Crystal, Symmetry, Functional, Result
Y2Si, "Pnma, orthorhombic", r2SCAN, occupation n_4d per Y atom 2.1; centroid of the occupied Y 4d PDOS (E_F = 0) -1.93 eV; occupation n_3p per Si atom 3.2; centroid of the occupied Si 3p PDOS (E_F = 0) -2.35 eV
Na2CoU2(C2O4)6·4H2O, P-1, r²SCAN+U, occupation n_3d per Co atom 7.2; VBM-referenced center of mass of the occupied Co 3d partial DOS -2.65 eV; occupation n_6d per U atom 1.4; VBM-referenced center of mass of the occupied U 6d partial DOS -5.72 eV; occupation n_5f per U atom 2.6; VBM-referenced center of mass of the occupied U 5f partial DOS -0.72 eV
CaGa2O(BO3)2, "R32, rhombohedral", r2SCAN, occupation n_2p per O atom 5.0; VBM-referenced center of mass of the occupied O 2p partial DOS -2.60 eV
RhPdPtSn, "F-43m, cubic", r2SCAN, occupation n_4d per Rh atom 8.5; centroid of the occupied Rh 4d PDOS (E_F = 0) -2.18 eV; occupation n_4d per Pd atom 9.3; centroid of the occupied Pd 4d PDOS (E_F = 0) -2.56 eV; occupation n_5d per Pt atom 9.1; centroid of the occupied Pt 5d PDOS (E_F = 0) -3.44 eV
Eu2RhH7, "C2/c, monoclinic", r2SCAN, occupation n_1s per H atom 1.1; centroid of the occupied H 1s PDOS (E_F = 0) -5.06 eV
K3NiH5, "P4/mbm, tetragonal", r2SCAN, occupation n_3p per K atom 6.0; VBM-referenced center of mass of the occupied K 3p partial DOS -13.99 eV; occupation n_3d per Ni atom 8.9; VBM-referenced center of mass of the occupied Ni 3d partial DOS -0.69 eV; occupation n_1s per H atom 1.4; VBM-referenced center of mass of the occupied H 1s partial DOS -2.70 eV
ScHf2In3, P4/mmm, r2SCAN, occupation n_3d per Sc atom 1.9; centroid of the occupied Sc 3d PDOS (E_F = 0) -1.41 eV; occupation n_5d per Hf atom 3.1; centroid of the occupied Hf 5d PDOS (E_F = 0) -1.79 eV; occupation n_5s per In atom 1.0; centroid of the occupied In 5s PDOS (E_F = 0) -6.22 eV
Y4ZnGa3, P4/mmm, r2SCAN, occupation n_4d per Y atom 2.2; centroid of the occupied Y 4d PDOS (E_F = 0) -2.05 eV; occupation n_3d per Zn atom 9.9; centroid of the occupied Zn 3d PDOS (E_F = 0) -7.34 eV; occupation n_4s per Ga atom 1.2; centroid of the occupied Ga 4s PDOS (E_F = 0) -6.39 eV